Within RPBE//PBE0-D3(BJ), the gas-phase reaction Ru(C2H5)Cp(CO)2 → Ru(C2H5)(CO)2 + Cp (remark: not checked against measurements) is found to have a ΔrH(298 K) of 300.8 kJ mol⁻¹.
Within RPBE//PBE0-D3(BJ), the gas-phase reaction WOCl2 → WOCl + Cl (remark: a ground state's spin is unsure) is found to have a ΔrH(298 K) of 431.7 kJ mol⁻¹.
the gas-phase reaction MoO2Br2 + SiH3NHSiH3 → MoO2(N(SiH3)2)Br + HBr (second reactant: a molecular model of an imide bridge; surface modeled: silicon nitride) was studied in PBE0-D3(BJ)//ωB97X-D3(BJ) (remark: not checked against measurements), where its ΔrH(298 K) equals 30.3 kJ mol⁻¹.
the gas-phase reaction SiCl3(O2CH) → SiHCl3 + CO2 was studied in ωB97M(2)//PBE0-D3(BJ) (remark: not checked against measurements), where its ΔH_rxn at 298 K equals 56.3 kJ mol⁻¹.
Within PBE0-D3(BJ)//ωB97X-D3(BJ), the gas-phase silylation Rh(CH2CHCHCH2)Cp + SiH4 → Rh(CH2CHCHCH2)(SiH3) + CpH (remark: not checked against measurements) is found to have a ΔrH(298 K) of 181.4 kJ mol⁻¹.
the gas-phase reaction cyclo[C(CH2CH3)CH2CH2CH2CH] → cyclo[C(CH2CH3)CH2CH2CHCH] + H was studied in r2SCAN+rVV10//PBE0-D3(BJ) (remark: not checked against measurements), where its ΔrH(298 K) equals 322.8 kJ mol⁻¹.
the gas-phase reaction Al(C2H5)Br2 → Al(C2H5)Br + Br was studied in CCSD(T)//PBE0-D3(BJ) (remark: not checked against measurements), where its ΔrH(298 K) equals 425.4 kJ mol⁻¹.
Within ωB97M(2)//PBE0-D3(BJ), the gas-phase reaction Al(CH3CH(CH2)CH3)2(MeCp) → Al(MeCp) + CH3CH(CH3)CH2CH2CH(CH3)CH3 (remark: not checked against measurements) is found to have a ΔrH(298 K) of 24.3 kJ mol⁻¹.
Within ωB97M(2)//PBE0-D3(BJ), the gas-phase reaction Al(C2H5)2(CH3O) → AlH(C2H5)(CH3O) + C2H4 (remark: the same calculation in ωB97M-V missed its lab check) is found to have a ΔrH(298 K) of 119.4 kJ mol⁻¹.
Within ωB97M(2)//PBE0-D3(BJ), the gas-phase reaction TeH(OSiMe3) → Te + SiMe3(OH) (remark: not checked against measurements; spin-orbit coupling is treated only roughly) is found to have a ΔH_rxn at 298 K of 48.3 kJ mol⁻¹.
Within PBE0-D3(BJ), the gas-phase reaction AlMe2(NHEt) → AlMe2(NH2) + C2H4 (remark: not checked against measurements) is found to have a ΔH_rxn at 298 K of 76.8 kJ mol⁻¹ and a reaction entropy at 298 K and 1 bar of 145 J/(mol K).
Within PBE0-D3(BJ), the gas-phase reaction TeH(OEt) → TeH2 + MeCHO (remark: not checked against measurements) is found to have a ΔH_rxn at 298 K of 4.8 kJ mol⁻¹ and a reaction entropy at 298 K and 1 bar of 151 J/(mol K).
Within r2SCAN-D4//ωB97X-D3(BJ), the oxidative addition CoCl2(g) + NH3(g) → CoH(NH2)Cl2(g) (remark: the same calculation in ωB97M-V missed its lab check on transition metals' reaction enthalpies; a species has a lower, rearranged form; a species is a high-lying doublet, not what would really form) is found to have a ΔrH(298 K) of 131.7 kJ mol⁻¹.
Within r2SCAN-D4//ωB97X-D3(BJ), the gas-phase ligand exchange RhCl(CO)2 + Al(C2H5)3 → Rh(C2H5)(CO)2 + Al(C2H5)2Cl (remark: not checked against measurements) is found to have a ΔrH(298 K) of -106.1 kJ mol⁻¹.
Within ωB97M-V//ωB97X-D3(BJ), the gas-phase abstraction Nb(CH3)3Cl2 + SiH3 → Nb(CH3)3Cl + SiH3Cl (remark: this method missed its lab check on transition metals' reaction enthalpies) is found to have a ΔrH(298 K) of -97.3 kJ mol⁻¹, a reaction Gibbs energy ΔrG at 100 °C and 1 bar of -109.7 kJ mol⁻¹, a reaction Gibbs energy ΔrG at 200 °C and 1 bar of -113.6 kJ mol⁻¹, a reaction Gibbs energy ΔrG at 300 °C and 1 bar of -117.5 kJ mol⁻¹ and a reaction Gibbs energy ΔrG at 400 °C and 1 bar of -121.5 kJ mol⁻¹.
the gas-phase reaction AlH2(CH3O) → AlH2 + CH3O was studied in PBE0-D3(BJ) (remark: not checked against measurements), where its ΔrH(298 K) equals 452.3 kJ mol⁻¹ and its reaction entropy at 298 K and 1 bar equals 152 J/(mol K).
the gas-phase silylation Rh(C2H4)2(acac) + SiH4 → Rh(C2H4)2(SiH3) + Hacac (Hacac: acetylacetone (enol), acac: acetylacetonate) was studied in PW6B95-D3(BJ)//ωB97X-D3(BJ) (remark: not checked against measurements), where its ΔrH(298 K) equals 64.5 kJ mol⁻¹.
the gas-phase reaction MoOI2 → MoOI + I was studied in ωB97M(2)//PBE0-D3(BJ) (remark: not checked against measurements), where its ΔrH(298 K) equals 308.4 kJ mol⁻¹.
Within PBE0-D3(BJ), the gas-phase reaction Ti(NMe2)4 + H2 → TiH(NMe2)3 + HNMe2 (remark: not checked against measurements) is found to have a ΔH_rxn at 298 K of 86.0 kJ mol⁻¹ and a reaction entropy at 298 K and 1 bar of 47 J/(mol K).
Within CCSD(T)//ωB97X-D3(BJ), the homogeneous gas-phase protolytic reaction between IrCl(CO)3 and N2H4 producing Ir(NH2NH)(CO)3 and HCl (remark: the same calculation in ωB97M-V missed its lab check on transition metals' reaction enthalpies) is found to have a ΔrH(298 K) of 75.9 kJ mol⁻¹.
Within PW6B95-D3(BJ)//ωB97X-D3(BJ), the gas-phase formation of Ru(SiH3)F4 and HF from RuF5 and SiH4 by silylation (remark: not checked against measurements; spin-contaminated; a species has a lower, rearranged form; a species is a high-lying doublet, not what would really form) is found to have a ΔrH(298 K) of -117.7 kJ mol⁻¹.
the gas-phase reaction TiCp2(NMe2)2 → TiCp2H(NMe2) + MeN=CH2 was studied in ωB97M-V//PBE0-D3(BJ) (remark: not checked against measurements), where its ΔH_rxn at 298 K equals 101.3 kJ mol⁻¹, its ΔGr at 298 K and 1 bar equals 48 kJ mol⁻¹, its ΔGr at 500 K and 1 bar equals 11 kJ mol⁻¹ and its ΔGr at 700 K and 1 bar equals -26 kJ mol⁻¹.
the gas-phase reaction GeH3(vinyl) → GeH4 + C2H2 was studied in r2SCAN-D4//PBE0-D3(BJ) (remark: not checked against measurements), where its ΔH_rxn at 298 K equals 168.0 kJ mol⁻¹.
TiF4 + SiCl3 → TiF3 + SiCl3F (abstraction, gas phase) was studied in PBE0-D3(BJ)//ωB97X-D3(BJ) (remark: the same calculation in ωB97M-V missed its lab check on transition metals' reaction enthalpies), where its ΔrH(298 K) equals -80.2 kJ mol⁻¹.
the gas-phase reaction MoCl5 + Si(OCH3)(OSiH3)3 → Mo(CH3O)Cl4 + SiCl(OSiH3)3 (second reactant: a molecular model of a methoxy group; surface modeled: silica) was studied in r2SCAN-D4//ωB97X-D3(BJ) (remark: not checked against measurements), where its ΔrH(298 K) equals -22.5 kJ mol⁻¹.
TaCl5 + CH3 → TaCl4 + CH3Cl (abstraction, gas phase) was studied in ωB97M-V//ωB97X-D3(BJ) (remark: this method missed its lab check on transition metals' reaction enthalpies; strong spin-orbit coupling is left out), where its ΔrH(298 K) equals -13.5 kJ mol⁻¹, its reaction Gibbs energy ΔrG at 100 °C and 1 bar equals -21.9 kJ mol⁻¹, its reaction Gibbs energy ΔrG at 200 °C and 1 bar equals -23.5 kJ mol⁻¹, its reaction Gibbs energy ΔrG at 300 °C and 1 bar equals -24.7 kJ mol⁻¹ and its reaction Gibbs energy ΔrG at 400 °C and 1 bar equals -25.7 kJ mol⁻¹.
the gas-phase reaction SiF3CH3 → CH3 + SiF3 was studied in r2SCAN-D4//PBE0-D3(BJ), where its ΔrH(298 K) equals 398.3 kJ mol⁻¹.
Within PBE0-D3(BJ)//ωB97X-D3(BJ), the gas-phase ligand exchange Rh(cod)Cp + AlCl3 → Rh(cod)Cl + AlCpCl2 (cod: 1,5-cyclooctadiene) (remark: not checked against measurements) is found to have a ΔrH(298 K) of 119.3 kJ mol⁻¹.
Within RPBE//PBE0-D3(BJ), the gas-phase reaction AlH2F → AlF + H2 (remark: not checked against measurements) is found to have a ΔrH(298 K) of 42.8 kJ mol⁻¹.
Within r2SCAN-D4//ωB97X-D3(BJ), the gas-phase reaction Si(CH3)3(N(CH3)2) + Si(OH)(OSiH3)3 → Si(OH)(CH3)3 + Si(OSiH3)3(N(CH3)2) (second reactant: a molecular model of a lone silanol; surface modeled: silica) (remark: not checked against measurements) is found to have a ΔrH(298 K) of -7.1 kJ mol⁻¹.
the gas-phase reaction vtms → Si(CH2)(CH3)(CHCH2) + CH4 (vtms: vinyltrimethylsilane, SiC5H12) was studied in RPBE//PBE0-D3(BJ) (remark: not checked against measurements), where its ΔrH(298 K) equals 164.6 kJ mol⁻¹.
the gas-phase oxidative addition IrCp + Si2H6 → Ir(SiH3)2Cp was studied in PBE0-D3(BJ)//ωB97X-D3(BJ) (remark: the same calculation in ωB97M-V missed its lab check on transition metals' reaction enthalpies; strong spin-orbit coupling is left out), where its ΔrH(298 K) equals -348.0 kJ mol⁻¹.